Simulation summary

| compound | case | method | remark | -1/-2 trap level above the silicon valence band edge [eV] |
|---|---|---|---|---|
| Si vacancy decorated with 2 H atoms near the interface of HfO2 on Si(001) | distance from interface 1 3.1 Å, within Si, upper (001) face adjoining HfO2 | HISS | one site in one model; one charge is only metastable; the same calculation in HSE06 missed its lab check | 1.73 |